Formula; Space group; Method; Remark; Energy of formation [eV per atom]
Mo₄GaGeC₂; P-6m2; r2SCAN meta-GGA; -; -0.12
HfMoZr₄N₆; Pm; rMS-RPBEl; -; -1.37
AlGaN2; P3m1; r2SCAN meta-GGA; -; -1.18
tungsten diarsenide; Cmc2₁; DFT (PBEsol); -; -0.05
Pd₈Ga₂Ge; Immm; PET-OMAD-S (machine-learned potential); -; -0.50
ordered Cd₀.₈Zn₀.₂S₀.₈Te₀.₂; R3m; PET-OMAD-S+D3(BJ) (machine-learned potential); -; -0.57
CaAg₂S₂; P-3m1; DFT-LDA; -; -0.99
La₂CoAg; P2₁/m; MACE-MPA-0 (machine-learned potential); -; -0.20
ordered Ag₂GeS₂Te₀.₅Se₀.₅; Cm; HSE06 hybrid DFT; -; -0.27
Ta2Te2Se; C2/m; DFT-LDA; doubtful: it includes the strain energy of another functional's geometry; -0.43
Ti3Co2Cu; P-3m1; DFT (PBEsol); -; -0.29
Sr₆PtBi₂; P-62m; optPBE-vdW; doubtful: it includes the strain energy of another functional's geometry; -0.75
Y₂LuNi₃In₃; Amm2; MACE-MPA-0 (machine-learned potential); -; -0.51
Ir₄AgRh₂; Amm2; DFT-LDA; doubtful: it includes the strain energy of another functional's geometry; 0.19
Mg₄Au₅Al; P4/mmm; DFT-LDA; doubtful: it includes the strain energy of another functional's geometry; -0.60
MnFeCo₃PtNi₂; P2/m; vdW-DF-cx; doubtful: it includes the strain energy of another functional's geometry; -0.02
EuCa₂SnPb₃; C2/c; r2SCAN meta-GGA; -; -0.57
Al4PAs3; P3m1; r²SCAN+rVV10; -; -0.63
Ir₃Se₂Te₄; C2/m; DFT-LDA; doubtful: it includes the strain energy of another functional's geometry; -0.33
Mg2Cd8S6TeSe3; Pm; r2SCAN meta-GGA; -; -0.87
NbNiGe; I4/mmm; r2SCAN meta-GGA; -; -0.48
Y4TaN5; I4; DFT (PBEsol); -; -1.72
BaCaCdAs₂; Cmc2₁; r2SCAN meta-GGA; -; -1.19
Hf₈FeCoZn₂; I4/mmm; DFT (PBEsol); -; -0.20